First-principles data

GGA-PBEsol predicts that cubic YMgAl₄ (F-43m) (using the CaMgAl₄ cell parameters) has an average nearest-neighbour interatomic distance of 2.919 Å and an average of the 16 shortest interatomic distances from the Y site of 3.273 Å. GGA-PBEsol predicts that a sheet of LaI3 has an average nearest-neighbour interatomic distance of 3.210 Å, a thickness t measured between outermost atomic centres of 4.825 Å, an a of 4.363 Å, a length of lattice vector b of 9.910 Å and an average of the 8 shortest interatomic distances from the La site of 3.271 Å. r²SCAN gives tetragonal Sc₄Sb₂PSe (P4/mmm) (using the Sc₄As₂PSe cell parameters) an average nearest-neighbour interatomic distance of 2.713 Å and an average of the 6 shortest interatomic distances from the Sb site of 2.713 Å. GGA-PBEsol gives tetragonal Co₂NiGa (P4/mmm) (90° spiral magnetic order) an average nearest-neighbour interatomic distance of 2.451 Å. r²SCAN predicts that tetragonal CdHfN₂ (I4₁/amd) (using the MgHfN₂ cell parameters) has an average nearest-neighbour interatomic distance of 2.126 Å and an average of the 6 shortest interatomic distances from the Cd site of 2.294 Å. r²SCAN predicts that hexagonal GaB₂As₃ (P6₃mc) (using the AlB₂As₃ cell parameters) has an average nearest-neighbour interatomic distance of 2.147 Å and an average of the 4 shortest interatomic distances from the Ga site of 2.350 Å. r²SCAN predicts that hexagonal NaSnBi (P6₃mc) (using the NaSnSb cell parameters) has an average nearest-neighbour interatomic distance of 3.054 Å and an average of the 3 shortest interatomic distances from the Bi site of 2.939 Å. r²SCAN gives monoclinic In₅BAs₆ (Pm) (+2% biaxial strain in (001), no Poisson relaxation) an average nearest-neighbour interatomic distance of 2.481 Å, a minimum first-shell distance around In of 2.603 Å and a distance from indium to the furthest atom in its first coordination sphere of 2.812 Å. HSE gives monoclinic Ag₃Cd₂AsO₆ (C2/m) (+2.4% shear, axes [010] and [100]) an average nearest-neighbour interatomic distance of 1.982 Å, a minimum first-shell distance around Cd of 2.282 Å and a distance from cadmium to the furthest atom in its first coordination sphere of 2.325 Å. r²SCAN predicts that CaAuSb (P63mc) (+2.4% biaxial strain in the (10-10) plane, other dimensions held) has an average nearest-neighbour interatomic distance of 2.905 Å, a minimum first-shell distance around Au of 2.731 Å and a distance from gold to the furthest atom in its first coordination sphere of 3.498 Å. r²SCAN predicts that triclinic Rb₂Hg₃Ti₂S₈ (P-1) (using the Rb₂Hg₃Sn₂S₈ cell parameters) has an average nearest-neighbour interatomic distance of 2.471 Å and an average of the 4 shortest interatomic distances from the Ti site of 2.281 Å. HSE gives orthorhombic ordered KCuS₀.₅Te₀.₅ (Amm2) (using the Rb₂Cu₂STe cell parameters) an average nearest-neighbour interatomic distance of 2.644 Å and an average of the 9 shortest interatomic distances from the K site of 3.718 Å. r²SCAN predicts that monoclinic Li₇Mg₅Ni₄Ag₂ (Cm) (+1% biaxial strain in (001), no Poisson relaxation) has an average nearest-neighbour interatomic distance of 2.616 Å, a minimum first-shell distance around Ni of 2.551 Å and a distance from nickel to the furthest atom in its first coordination sphere of 3.310 Å. GGA-PBEsol gives rhombohedral MnFe₃Ge₄ (R3) (using the MnFe₃Si₄ cell parameters) an average nearest-neighbour interatomic distance of 2.280 Å and an average of the 13 shortest interatomic distances from the Ge site of 2.540 Å. GGA-PBEsol predicts that cubic CuMn₂O₄ (Fd-3m) (AFM ↑↑↓↓) has an average nearest-neighbour interatomic distance of 1.935 Å. r²SCAN predicts that monoclinic Au₈Zn₂Al (C2/m) (-3% biaxial strain in (100), no Poisson relaxation) has an average nearest-neighbour interatomic distance of 2.635 Å, a minimum first-shell distance around Al of 2.670 Å and a distance from aluminum to the furthest atom in its first coordination sphere of 3.099 Å.